DFT results

the ScPb₂BiO₆(010) surface (space group P2₁/c) (d_slab = 5.8 Å) was studied in GGA-PBEsol, where its electron affinity χ equals 3.90 eV.

the Al₄PAsSb₂(112̄0) surface (space group P3m1) (d_slab = 6.2 Å) was studied in r²SCAN, where its electron affinity χ equals 4.42 eV.

Within rVV10, an atomically thin sheet of Hf₃Zr₂Se₁₀ (space group C2/m) (layer number N = 1) is found to have an electron affinity χ of 5.16 eV.

the Ba₂CaF₆(010) surface (space group Immm) (d_slab = 8.9 Å) was studied in HSE, where its electron affinity χ equals 3.12 eV.